At the SCAN level, MgAgCu2 in P4/mmm (on the lattice of MgRhCu2) shows a density of states within about 0.2 eV of the Fermi energy of 0.278 states/eV per atom and an average Fermi velocity of 10.50 10⁵ m/s.
At the r²SCAN level, MnCo2Ga3 in P4/mmm shows a volume of 12.3 Å^3/atom.
At the HSE level, Ba2AgCu in R3m ((11-20)-plane biaxial strain: -3%) shows a frequency of the lowest Γ-point optical mode (negative values denote imaginary frequencies) of 45.75 cm-1.
According to MACE-MPA-0 (machine-learned potential), TlCu3O2 in P2 (remark: without LO-TO splitting) has an ω_max(Γ) of 661 cm-1.
At the r2SCAN+rVV10 level, YCuOSe in P4/nmm (P = 5 GPa) shows a calculated minimum direct energy gap of 2.046 eV. In the lab, YCuOSe (P4/nmm) at ambient pressure shows an optical gap of 2.58 eV (polycrystal, bulk sample).
According to r²SCAN, CsKSe in F-43m has an electron effective mass of 0.35 mₑ.
At the r²SCAN level, Ag2CdGeSe2Te2 in C2 (-0.5% [010] uniaxial strain) shows a strain-induced change in total energy of 0.055 meV atom⁻¹ and a uniaxial stress (+ tensile, − compressive) of -0.120 GPa.
According to r²SCAN, Sr4AsP in Cmcm (remark: without LO-TO splitting) has an ω_max(Γ) of 220 cm-1.